gaseous Ni(O2CH)2, name: bis(formato)nickel / B2GP-PLYP-D3(BJ)//ωB97X-D3(BJ) (remark: the singlet is spin-contaminated, so the true gap may differ much; a ground state's spin is unsure) / electronic energy of the singlet relative to the triplet 0.28 eV
gaseous MoF4(OH)⁻, triplet, anion of: tetrafluoro(hydroxo)molybdenum / PBE0-D3(BJ)//ωB97X-D3(BJ) (remark: the singlet is spin-contaminated, so the true gap is probably about twice this) / electronic energy of the singlet relative to the triplet 0.39 eV
gaseous RhCl(PF3), name: chloro(trifluorophosphine)rhodium / ωB97M-V//ωB97X-D3(BJ) (remark: a ground state's spin is unsure) / electronic energy of the singlet relative to the triplet 0.14 eV
gaseous NbFCl2, name: dichlorofluoroniobium / r2SCAN-D4//ωB97X-D3(BJ) (remark: the singlet is spin-contaminated, so the true gap may differ much) / electronic energy of the singlet relative to the triplet 0.17 eV
gaseous WCl2(OH)⁺, triplet, cation of: dichloro(hydroxo)tungsten / r2SCAN-D4//ωB97X-D3(BJ) (remark: the singlet is spin-contaminated, so the true gap may differ much; a ground state's spin is unsure) / electronic energy of the singlet relative to the triplet 0.04 eV
gaseous Nb(O)Me, name: methyloxoniobium / r2SCAN-D4//ωB97X-D3(BJ) (remark: the singlet is spin-contaminated, so the true gap is probably about twice this) / electronic energy of the singlet relative to the triplet 0.22 eV
gaseous NbF2⁺, triplet, cation of: niobium difluoride / ωB97M-V//ωB97X-D3(BJ) (remark: the singlet is spin-contaminated, so the true gap is probably about twice this) / electronic energy of the singlet relative to the triplet 0.35 eV
gaseous NiI⁻, triplet, anion of: nickel monoiodide / ωB97M-V//ωB97X-D3(BJ) (remark: the singlet is spin-contaminated, so the true gap is probably about twice this; a ground state's spin is unsure) / electronic energy of the singlet relative to the triplet 0.17 eV
gaseous TiClBr, name: bromochlorotitanium / B2GP-PLYP-D3(BJ)//ωB97X-D3(BJ) (remark: the singlet is spin-contaminated, so the true gap is probably about twice this) / electronic energy of the singlet relative to the triplet 0.45 eV
gaseous Ta(NtBu)H2⁻, triplet, anion of: (tert-butylimido)dihydridotantalum / B2GP-PLYP-D3(BJ)//ωB97X-D3(BJ) (remark: the singlet is spin-contaminated, so the true gap may differ much; a ground state's spin is unsure) / electronic energy of the singlet relative to the triplet -0.03 eV
gaseous RuI(CO)⁺, triplet, cation of: carbonyliodoruthenium / PBE0-D3(BJ)//ωB97X-D3(BJ) (remark: the singlet is spin-contaminated, so the true gap is probably about twice this) / electronic energy of the singlet relative to the triplet 0.25 eV
gaseous Pt(OH)2, name: dihydroxoplatinum / B2GP-PLYP-D3(BJ)//ωB97X-D3(BJ) (remark: the singlet is spin-contaminated, so the true gap may differ much; a ground state's spin is unsure) / electronic energy of the singlet relative to the triplet 0.08 eV
gaseous RhCp, name: (cyclopentadienyl)rhodium / B2GP-PLYP-D3(BJ)//ωB97X-D3(BJ) (remark: the singlet is spin-contaminated, so the true gap is probably about twice this) / electronic energy of the singlet relative to the triplet 0.26 eV
gaseous Re(OH)3, name: trihydroxorhenium / B2GP-PLYP-D3(BJ)//ωB97X-D3(BJ) (remark: the singlet is spin-contaminated, so the true gap is probably about twice this) / electronic energy of the singlet relative to the triplet 0.42 eV
gaseous PtF6, name: platinum hexafluoride / r2SCAN-D4//ωB97X-D3(BJ) (remark: the singlet is spin-contaminated, so the true gap is probably about twice this) / electronic energy of the singlet relative to the triplet 0.14 eV
gaseous BiBr2⁻, triplet, anion of: bismuth dibromide / PBE0-D3(BJ)//ωB97X-D3(BJ) / electronic energy of the singlet relative to the triplet 0.27 eV
gaseous Ir(OAc)2⁺, triplet, cation of: bis(acetato)iridium / ωB97M-V//ωB97X-D3(BJ) (remark: the singlet is spin-contaminated, so the true gap is probably about twice this) / electronic energy of the singlet relative to the triplet 0.30 eV
gaseous Mo(iPrCp)⁺, triplet, rearranged, cation of: (isopropylcyclopentadienyl)molybdenum / PBE0-D3(BJ)//ωB97X-D3(BJ) (remark: the singlet is spin-contaminated, so the true gap is probably about twice this) / electronic energy of the singlet relative to the triplet 0.35 eV
gaseous Sb(SiMe3), name: (trimethylsilyl)antimony / PBE0-D3(BJ)//ωB97X-D3(BJ) (remark: the singlet is spin-contaminated, so the true gap is probably about twice this) / electronic energy of the singlet relative to the triplet 0.29 eV
gaseous MoF2(NH2)⁺, triplet, cation of: amidodifluoromolybdenum / B2GP-PLYP-D3(BJ)//ωB97X-D3(BJ) (remark: the singlet is spin-contaminated, so the true gap is probably about twice this) / electronic energy of the singlet relative to the triplet 0.25 eV
gaseous IrF3(NH2)⁺, triplet, cation of: amidotrifluoroiridium / PBE0-D3(BJ)//ωB97X-D3(BJ) (remark: a ground state's spin is unsure) / electronic energy of the singlet relative to the triplet 0.16 eV
gaseous RhF5, name: rhodium pentafluoride / r2SCAN-D4//ωB97X-D3(BJ) (remark: the singlet is spin-contaminated, so the true gap is probably about twice this) / electronic energy of the singlet relative to the triplet 0.23 eV
gaseous WO(OMe)⁻, triplet, anion of: methoxooxotungsten / r2SCAN-D4//ωB97X-D3(BJ) (remark: the singlet is spin-contaminated, so the true gap is probably about twice this; a ground state's spin is unsure) / electronic energy of the singlet relative to the triplet -0.06 eV
gaseous Zr(OH)⁺, triplet, cation of: hydroxozirconium / PBE0-D3(BJ)//ωB97X-D3(BJ) (remark: the singlet is spin-contaminated, so the true gap is probably about twice this) / electronic energy of the singlet relative to the triplet 0.24 eV